We ran r2SCAN+rVV10 on Ba6PtTi2O11 (space group Immm) and found that its volume per atom is 16 Å³ per atom.
When HgZnBe2Te4 (space group I-4) is calculated with r2SCAN+rVV10, the volume per atom is 26 Å³ per atom.